DFT results

- C (carbon) (space group Fd3̄m, No. 227), (100) slab, 19.6 Å slab model terminated at a 0.89 Å interplanar gap, reconstruction in a 2.52 Å by 5.03 Å lateral cell, C lying 2.42 Å inward of the highest surface atom: DFT (r2SCAN) Bader charge -0.01 e, shortest C-C distance 1.573 Å
- RuSi (space group Pm-3m), off-center B on Si's site: LAK + defect scattering theory (remark: not checked against measurements) residual resistivity in the dilute limit 2.96 μΩ cm per at.%
- elementary step HCN* + * → CN* + H* on Ni(111): rev-vdW-DF2 (remark: this method missed its lab check) activation barrier from the adsorbed reactant 1.07 eV, energy of the transition state relative to the gas-phase reactant -0.63 eV
- amorphous indium gallium zinc oxide with an atomic ratio of In:Ga:Zn = 10:1:1, O atom (bonded to 4 In; 3.84 Å from the defect) at an O vacancy (charge +2; the missing O was bonded to 2 In and 1 Zn; nearest metals In at 2.1 Å, Zn at 2.2 Å, In at 2.6 Å, In at 3.3 Å and In at 3.4 Å): DFT (r2SCAN) (remark: not checked against measurements; a learned potential made the glass; without the cell's charged background, about 0.2 eV higher per unit of positive charge; with the core hole its sign may differ) initial-state O 1s binding-energy shift (relative to its element's mean in the defect-free film) 0.01 eV, initial-state O 1s binding-energy shift (relative to the same atom without the defect) -0.06 eV
- amorphous Al₂O₃ surface with OH at an areal density of 7.2 nm⁻², Br atom (bonded to Si; Br-Si 2.40 Å; one of 2 alike) of intact adsorbed SiBr4, at a coverage of 0.90/nm²: PBEsol ΔSCF on r2SCAN+rVV10 geometries (remark: not checked against measurements; one small patch, and a learned potential made the glass; the surface is metastable, as it has a lower form; at best metastable, as a reacted form is lower) core-level Br 3d5/2 binding-energy shift (relative to Br bonded to Si in gaseous SiBr4) -2.64 eV
- 4H-SiC(112̄0) with all other sites capped by H, reaction H(g) + Cl* → HCl(g) (abstraction by a radical) at a surface Si atom, neighbouring C atom carrying H, lateral cell area 1.07 nm²: r2SCAN+rVV10 Bader charge of the reacting Si atom at the transition state 2.57 e, Bader charge of the reacting Cl atom at the transition state -0.53 e, Bader charge of the reacting H atom at the transition state 0.08 e
- undercoordinated C atom substituting for Si in the topmost layer and bonded only to three C near the boundary between SiO₂ and the polar faces of 4H-SiC (model 4), 1.1 Å inside 4H-SiC from interface 1, SiO₂/4H-SiC on the (0001) Si face: TASK (remark: one site in one model; the same calculation in HSE06 failed its lab check) transition level above valence band of 4H-SiC (+1/0) 1.17 eV
- trisilylamine adsorbed on bare amorphous InGaZnO4, coverage 0.86 per nm², reacted: split into Si3NH8 (on O and Zn) and H (on Ga), 1 Si-H bond opened: r2SCAN+rVV10 (remark: not checked against measurements; one small patch, and a learned potential made the glass; other products may be lower) reactive adsorption energy from the gas (negative if exothermic) -3.01 eV
- Mo(C₂H₅)Cl₃(a) → MoCl₃(a) + C₂H₅(a) on the molybdenum (110) surface: rev-vdW-DF2 (remark: this method puts whole depositions too far uphill; a bond is so stretched that an adsorbate may be little more than its pieces) reaction energy (each species adsorbed separately) 0.22 eV
- gaseous AlF3(NCMe), name: (acetonitrile)trifluoroaluminium: ωB97M-V//ωB97X-D3(BJ) (remark: not checked against measurements; unsure, as CCSD(T) disagrees) vertical ionization energy 12.93 eV, adiabatic ionization energy 12.00 eV
- interface between two C2/m CuAl(010) slabs with an interlayer of 7.4 F atoms per nm², lower layer first, close-packed rows parallel: DFT (r2SCAN) (remark: an idealized interface; a lower structure may exist) mean Bader charge of the interlayer's F atoms -0.99 e, shortest F-Al distance 1.80 Å, shortest F-Cu distance 2.60 Å
- oxidative attack of H₂O₂ on the In–N bond of the InCl₂(H₂O)–NH₂ cluster model of InN in water, 1 M etchant, +3 explicit H2O, multi-step oxidation: LC-ωPBE-D3(BJ)/SMD//B3LYP-D4 (remark: this method missed its lab check; no saddle was found, so a constrained structure stands in for it; includes the metal's uptake of water; the metal may hold too few waters) Gibbs energy of the first transition state relative to the separated reactants (In-O forms, 25 °C) 48.4 kJ/mol
- midpoint of the 1/6[112̄](111) slip path in a random fcc Cu₀.₉₁₇Ni₀.₀₈₃ alloy, no segregation: RPBE on r2SCAN geometries (remark: not checked against measurements) generalized stacking fault energy 167 mJ/m²
- a-SiO₂ slab with 4.1 surface OH per nm², bis(cyclopentadienyl)ruthenium adsorbed on a full inhibitor layer of acetic acid (bound by AcOH + OH* → C2H3O2* + H2O; 3.4 per nm²), less one molecule per cell,, 1.45 nm² supercell, gas pressure 10 Pa: transition-state theory on optB88-vdW//r2SCAN+rVV10 (remark: not checked against measurements; one patch of a glass that a learned potential made; the slab has a lower form; with estimated vibrations) log10 of the equilibrium fractional coverage by the intact molecule, ignoring reactions (250 °C) -5.2
- Cu (copper) (space group Fm3̄m, No. 225), [010] step on the (100) surface, no reconstruction, monolayer-high, from the (301) vicinal surface with 5.3 Å wide terraces: LDA on rescaled PBEsol geometries (remark: such dipoles came out smaller than the few measured ones) step dipole moment per period (positive if it lowers the work function) 0.076 D
- Si₃Ge (space group P-4m2) with 4.17% of the Si atoms replaced by Al (1.5×10²¹ cm⁻³), ordered alloy, periodic array of neutral dopants, site beside 2 Si and 2 Ge, at the undoped r2SCAN lattice, site symmetry mm2, no spin-orbit coupling: DFT (r2SCAN) (remark: not checked against measurements; another form is close in energy, and other methods may prefer it) Fermi level below the valence band edge (undoped host with as many holes in rigid bands) 0.430 eV, density of states at the Fermi level (undoped host with as many holes in rigid bands) 5.9e+21 per eV per cm³